DFT results

Calculations on Cr on Hf's site in monoclinic HfO2 (P21/c) (net spin 1 μB at charge +1 and 2 μB at charge 0) with DD-r2SCAN (remark: the host also self-traps holes; such values missed their lab check) yield an optical ionization energy (vertical) for hole detrapping from charge +1 of 2.19 eV.